TaW2Ru [#216] / r2SCAN+rVV10 / electronic density of states near the Fermi level (within about 0.2 eV) 0.668 states/eV per atom / mean Fermi speed 4.292 10⁵ m/s / unscreened plasma energy averaged over polarisation directions 5.184 eV / directionally averaged resistivity–mean free path product 9.423 10⁻¹⁶ Ω m²
Nb4GaSiN2 [#187] / HSE06 / electronic density of states near the Fermi level (within about 0.2 eV) 0.362 states/eV per atom
TiNb2Mo3 [#35], biaxially strained by +3.6% in the (100) plane / TPSS / electronic density of states near the Fermi level (within about 0.2 eV) 1.074 states/eV per atom
CrCuTe4 [#10], biaxially strained by -3% in the (100) plane / PBEsol / electronic density of states near the Fermi level (within about 0.2 eV) 0.482 states/eV per atom / spin polarization near EF -13.56 % / largest atomic spin magnetic moment 2.539 μ_B / strain energy per atom 11.07 meV/atom / avg. in-plane stress (+ = tension) -2.254 GPa